Computed values

At the BEEF-vdW level, MgZnVO$_4$ (space group Imma) shows a magnetic moment of 0.14 μB/atom.
According to DFT-r2SCAN, VNbO$_4$ (space group Cmm2) has a magnetic moment of 0.32 μB/atom.
According to PBEsol+SOC, the (111) surface of PuGe3 (space group Pm-3m) (4.8 Å film) (remark: not the ground state) has a magnetic moment of 1.23 μB/atom.
According to r2SCAN+rVV10, HfIrCoAl (space group I-4m2) has a magnetic moment of 0.25 μB/atom.
According to DFT-PBEsol, a (100)-oriented surface of VHfTaO$_6$ (space group P4$_2$nm) (4.7 Å thick film) has a magnetic moment of 0.22 μB/atom.
At the GAM level, a (11$\bar{2}$0)-oriented surface of Ni$_5$Cu (space group P$\bar{6}$m2) (7.4 Å thick film) shows a magnetic moment of 0.55 μB/atom.
According to DFT-PBEsol, a film, in (010) orientation, of MnIr$_5$ (about 11 Å thick, with rhodium in place of the outermost iridium) has a magnetic moment of 0.33 μB/atom.
According to DFT-HSE06, a film, in (110) orientation, of ordered MgZr$_{0.5}$Ti$_{0.5}$ (about 8 Å thick, with lithium in place of the outermost magnesium) has a magnetic moment of 0.38 μB/atom.
At the r2SCAN-L level, NdAlH$_6$ (space group R$\bar{3}$m) shows a magnetic moment of 0.38 μB/atom.
According to BEEF-vdW, Fe$_2$Pt$_2$Ni$_3$ (space group C2/m) has a magnetic moment of 1.18 μB/atom.
At the DFT-HSE06 level, a (10$\bar{1}$0)-oriented surface of ZrCoC (space group P$\bar{6}$2m) (5.1 Å thick film) (remark: doubtful: the cells may be in different spin or electronic states, so their differences needn't come from the stated change) shows a magnetic moment of 0.41 μB/atom.
At the DFT-PBEsol level, Cr4MoWS4Se8 (space group Cm) shows a magnetic moment of 0.00 μB/atom.
According to DFT-PBEsol, Tl$_2$ReCl$_2$Br$_4$ (space group C2/m) (remark: not the ground state) has a magnetic moment of 0.33 μB/atom.
At the DFT-r2SCAN level, the (110) surface of Fe2Al (space group I4/mmm) (10.1 Å film) shows a magnetic moment of 1.67 μB/atom.
At the BEEF-vdW level, a (111)-oriented surface of VPd$_3$ (space group Pm$\bar{3}$m) (11.1 Å thick film) shows a magnetic moment of 0.34 μB/atom.
At the PBEsol+SOC level, USbBi (space group P4/nmm) shows a magnetic moment of 0.51 μB/atom.